First-principles data

formula, system, method, remark, result
amorphous indium gallium zinc oxide with an atomic ratio of In:Ga:Zn = 5:1:3, "O vacancy with one H 2.4 Å away (charge 0; as H on metal; the missing O was bonded to 2 In, 1 Ga and 1 Zn; the metals nearest to the vacant site are In at 2.0 Å, In at 2.0 Å, In at 2.6 Å, In at 3.3 Å and Ga at 3.5 Å)", HSE06, not checked against measurements; a learned potential made the glass; the structure isn't a minimum in HSE06; it may ionize in a larger cell, energy relative to the mean of the two neighbouring charge states (positive if this form is never stable) 1.52 eV
amorphous ternary oxide containing gallium and zinc in a mole ratio of 2 to 1, "O vacancy with one H 3.6 Å away (charge 0; as H on metal; the missing O was bonded to 2 Ga and 1 Zn; the metals nearest to the vacant site are Ga at 1.6 Å, Ga at 1.8 Å, Zn at 2.1 Å, Ga at 3.2 Å and Ga at 3.3 Å)", HSE06, not checked against measurements; a learned potential made the glass, energy relative to the mean of the two neighbouring charge states (positive if this form is never stable) 1.12 eV
amorphous In-Ga-Zn oxide (In:Ga:Zn = 1:3:2), "O vacancy (charge +1; the missing O was bonded to 1 Ga and 3 Zn; nearest metals Zn at 1.4 Å, Ga at 1.6 Å, Ga at 3.2 Å, Zn at 3.2 Å and Ga at 3.6 Å)", HSE06, not checked against measurements; a learned potential made the glass, energy relative to the mean of the two neighbouring charge states (positive if this form is never stable) 1.10 eV
amorphous indium gallium zinc oxide with an atomic ratio of In:Ga:Zn = 2:1:3, "O vacancy holding one H (charge 0; as H on metal; the missing O was bonded to 2 In, 1 Ga and 1 Zn; nearest metals Zn at 2.1 Å, In at 2.2 Å, In at 2.2 Å, Ga at 2.2 Å and Zn at 3.4 Å)", HSE06, not checked against measurements; a learned potential made the glass, energy relative to the mean of the two neighbouring charge states (positive if this form is never stable) 2.29 eV
amorphous InGaZnO4 (cooled at 270 K/ps), "interstitial H (charge 0; as H on metal; nearest metals Zn at 1.8 Å, Zn at 2.0 Å, In at 2.3 Å, Ga at 2.7 Å and Ga at 3.1 Å)", HSE06, not checked against measurements; a learned potential made the glass, "energy relative to the mean of the two neighbouring charge states (positive if this form is never stable, counting only the hydride at -1) 2.18 eV"